DFT (PBE) gives wurtzite CdTe in P63mc a Debye temperature Θ<sub>D</sub> from the average sound velocity of 155.2 K. Measurements on CdTe (phase not stated) find a Debye temperature of 158 K (low-temperature limit).